Simulation summary

We ran PBEsol on rescaled r²SCAN geometries on an interstitial N atom in NbAl<sub>3</sub> (I4/mmm) (in 1 bar NH<sub>3</sub> + 1 bar H<sub>2</sub>, provided no compound precipitates) (remark: not checked against measurements) and found that its log10 of the solubility in N atoms per host atom (100 °C) is -17.9, its log10 of the solubility in N atoms per host atom (400 °C) is -9.5 and its log10 of the solubility in N atoms per host atom (800 °C) is -5.4.

We ran DD-PBE0 on HSE06 geometries on a Ga atom occupying an Al lattice site paired with an interstitial Cu atom in sapphire (Al<sub>2</sub>O<sub>3</sub>) (defect charge +2, electron spin 1/2, point symmetry ~C1) and found that its net spin on all the Al atoms is -0.01 electrons, its net spin on all the Cu atoms is 0.74 electrons, its net spin on all the Ga atoms is 0.00 electrons and its net spin on all the O atoms is 0.26 electrons.

We ran LAK ΔSCF on r²SCAN geometries on an O atom (neighbours Ga at 1.85 Å (which has 4 O), Ga at 1.87 Å (4 O), In at 2.21 Å (5 O); 3.74 Å from the defect) at an O vacancy holding one H (charge +1; as H on metal; the missing O was bonded to 1 In and 2 Ga; nearest metals Ga at 1.8 Å, Ga at 1.9 Å, In at 2.1 Å, Ga at 3.0 Å and Ga at 3.3 Å) in amorphous oxide of In and Ga in the atomic ratio 1:2 (remark: not checked against measurements; a learned potential made the glass; without the cell's charged background, about 0.2 eV higher per unit of positive charge) and found that its core-level O 1s binding-energy shift (relative to its element's mean in the defect-free film) is 0.39 eV.

When a F atom occupying an O lattice site paired with an Y atom occupying a Hf lattice site in monoclinic HfO<sub>2</sub> (charge +1, spin 1/2, on the O site with 3 Hf at a mean 2.08 Å, about C1 symmetry, nucleus: Hf with 7 O at 2.04 to 2.24 Å, 2.15 Å from the atom with the most spin) is calculated with DD-PBE0 on HSE06 geometries, the net spin on the atom (in its Voronoi cell) is -0.012 electrons.

When a Ti atom occupying a Ga lattice site paired with an interstitial H atom in beta-Ga<sub>2</sub>O<sub>3</sub> (charge +1, spin 1/2, on the Ga site with 6 O at a mean 2.00 Å, about C1 symmetry, nucleus: O with 2 Ga at 1.83 to 1.93 Å and 1 Ti at 1.99 Å, 1.99 Å from the atom with the most spin) is calculated with HSE06, the isotropic ¹⁷O hyperfine coupling a is 5.24 MHz, the axial ¹⁷O hyperfine coupling b (A∥ = a + 2b) is -2.49 MHz, the quadrupole coupling eQVzz/h of ¹⁷O is -3.88 MHz, the field-gradient asymmetry η is 0.85, the net spin on the atom (in its Voronoi cell) is 0.020 electrons and the net s spin on the atom (in its PAW sphere) is -0.001 electrons.

We ran rev-vdW-DF2 on the band of the symmetric C-H stretch of CH3 bonded to O (the lower in wavenumber of 2 such; one mode per cell) at the reacting site after the step O-H* + O-Hf(OMe)3* → (O)2Hf(OMe)2* + MeOH (earlier: Hf(OMe)4 monomer binds at O-H and loses OMe as MeOH) on a-SiO<sub>2</sub> terminated by OH at an areal density of 4.1 nm⁻² (cell area 1.5 nm²) (remark: one small patch, and a learned potential made the glass; the product may have lower forms) and found that its mean length of the stretching bonds is 1.110 Å.

We ran DD-r²SCAN on a vanadium atom occupying a Ti lattice site in rutile TiO<sub>2</sub> (total magnetization (μB): 1 for q = 0, 2 for q = -1) (remark: depends on the cell's size; the host also self-traps holes; such values missed their lab check) and found that its vertical emission energy if radiative (hole capture at charge -1) is 1.19 eV and its vertical photoionization energy (hole release from charge 0) is 3.31 eV.

When an O atom (bonded to 3 Ga at 1.83 to 1.90 Å) in amorphous oxide of Ga and Zn in the atomic ratio 1:5 (defect-free quenched configuration #5) is calculated with r2SCAN (remark: such values missed their lab check; a learned potential made the glass), the quadrupole coupling C_Q of ¹⁷O is 5.62 MHz and the field-gradient asymmetry η is 0.17.

When an ordered monolayer of the phosphonic acid C6H6F9O3P (R-PO(OH)2 → RPO3H* + ½ H2, R = 1H,1H,2H,2H-perfluorohexyl) on clean Ru(0001) (molecules packed at 2.65 per nm², 1 to a cell) is calculated with optB88-vdW on rev-vdW-DF2 geometries (remark: not checked against measurements), the reaction energy per molecule (from the uncoated surface and the gas, negative if favourable) is -2.51 eV.

When a free-standing (011) film of 8 cation layers cut from monoclinic (P21/c) Hf0.5Zr0.5O2 (Hf and Zr in alternate planes, with 1 × (3 O replaced by 2 N) on each face per 38 Å² cell) is calculated with PBEsol on r²SCAN+rVV10 geometries (remark: not checked against measurements), the surface energy (mean of both faces, relative to the crystal and free NH3 and H2O at 0 K) is 3.40 J/m², the energy relative to the bulk monoclinic (P21/c) phase and free NH3 and H2O at 0 K is 996.7 meV per cation, the energy change from the bare film (per 3 O replaced by 2 N, taking up NH3 and giving off H2O, negative if favorable) is 4.316 eV and the magnitude of the difference between its faces' vacuum levels is 0.04 eV.

We ran r²SCAN+rVV10//rev-vdW-DF2 on the surface reaction Si<sub>2</sub>H<sub>6</sub>_ad → SiH<sub>3</sub>SiH<sub>2</sub>_ad + H_ad on Si-terminated NbSi<sub>2</sub>(10-12) in the presence of 9.1 coadsorbed Cl per nm² (surface cell area 1.53 nm²) (remark: the same calculation in rev-vdW-DF2 missed its lab check on clean surfaces' barriers; the surface itself rearranges; the layer rearranges into a lower form than its reference; the layer rearranges into a higher form than its reference, and a lower one may exist; an adsorbed state may be short-lived; the layer has a lower arrangement that the search missed; counts from the reactant's rearranged layer; the top may be too high, as its layer is in a higher form than the reactant's; the search may have missed a lower arrangement of the layer; may include a further rebuilding of the surface; the barrier may be far too high, as the top wasn't joined to the reactant; getting through the layer probably has a higher barrier; no saddle, as the path falls straight to the products) and found that its energy of the proposed path's top above the separately adsorbed products is 0.93 eV.

When a Hf atom occupying a Ga lattice site in GaAs (energetically preferred configuration in each charge state) is calculated with DD-r²SCAN, the transition level above valence band (+1/0) is 1.27 eV, the pressure coefficient of the transition level's height above the valence band (+1/0) is -6 meV/GPa and the pressure coefficient of the transition level's depth below the conduction band (+1/0) is 120 meV/GPa.